First-principles data

Ru₂CeSi₂ [I4/mmm]
functional: r2SCAN+D4
m_spin(Ce): 0.82 Bohr magnetons